r²SCAN predicts that Sr$_8$MgMn$_3$Ge$_8$O$_4$S$_{24}$ (I$\bar{4}$, no. 82) has an E$_f$ of -1.5 eV atom⁻¹.
revTPSS predicts that Ta$_3$AlC (Cmcm, no. 63) has an E$_f$ of -0.5 eV atom⁻¹.
HSE06+D3 predicts that MgCdZn2Te4 (I-42m) has an E$_f$ of -0.6 eV atom⁻¹.
r2SCAN+rVV10 predicts that Ca$_3$MgSn$_3$ (C2/m, no. 12) has an E$_f$ of -0.7 eV atom⁻¹.
HSE gives zircon scandium orthovanadate an E$_f$ of -3.0 eV atom⁻¹.
r2SCAN+rVV10 gives lanthanum copper oxytelluride (LaCuOTe) (P4/nmm, no. 129) an E$_f$ of -2.1 eV atom⁻¹.
r²SCAN gives Cd$_3$Zn$_2$TeSe$_4$ (C2, no. 5) an E$_f$ of -0.7 eV atom⁻¹.
r²SCAN predicts that V16OSe15 (Fmm2) has an E$_f$ of -1.1 eV atom⁻¹.
r2SCAN+rVV10 gives Sr$_3$Ga$_2$O$_6$ (R$\bar{3}$, no. 148) an E$_f$ of -2.7 eV atom⁻¹.
r²SCAN gives Zr$_2$CuSb$_3$ (P$\bar{4}$m2, no. 115) an E$_f$ of -0.5 eV atom⁻¹.
r²SCAN predicts that Cs$_{24}$Pr$_8$ScSb$_{15}$O$_{48}$ (P3m1, no. 156) has an E$_f$ of -2.1 eV atom⁻¹.
r²SCAN gives lanthanum indium oxide (LaInO$_3$) (Pm$\bar{3}$m, no. 221) an E$_f$ of -2.5 eV atom⁻¹.
r2SCAN+rVV10 gives Nd$_4$As$_3$S (I4/mmm, no. 139) an E$_f$ of -2.0 eV atom⁻¹.
r²SCAN predicts that Mg2Co3Si (P63/mmc) has an E$_f$ of -0.2 eV atom⁻¹.
r2SCAN+rVV10 gives HgCdS$_2$ (P3m1, no. 156) an E$_f$ of -0.5 eV atom⁻¹.
Experiment gives MnSiO3 (rhodonite, P-1) a formation enthalpy of -1320.9 kJ/mol (298.15 K). r2SCAN+U predicts that manganese(II) metasilicate clinopyroxene has an E$_f$ of -2.7 eV atom⁻¹.
r²SCAN predicts that gallium antimonate (GaSbO$_4$) (Cmmm, no. 65) has an E$_f$ of -1.8 eV atom⁻¹.
r2SCAN+rVV10 predicts that Y$_2$MoRu$_3$ (R$\bar{3}$m, no. 166) has an E$_f$ of -0.3 eV atom⁻¹.
r²SCAN predicts that Y$_2$AgCd (P4/mmm, no. 123) has an E$_f$ of -0.4 eV atom⁻¹.
r²SCAN predicts that LiLaNi (Cmcm) has an E$_f$ of -0.2 eV atom⁻¹.
r2SCAN+rVV10 gives LaCu2Ga2 (I4/mmm) an E$_f$ of -0.5 eV atom⁻¹.
r²SCAN gives NaYP₂O₇ (sodium yttrium pyrophosphate) (P2₁) an E$_f$ of -2.9 eV atom⁻¹.
r2SCAN+rVV10 predicts that YBi$_{15}$O$_{24}$ (Pm, no. 6) has an E$_f$ of -1.5 eV atom⁻¹.
r2SCANh predicts that Ag7CuGe4Se4S8 (P1) has an E$_f$ of -0.3 eV atom⁻¹.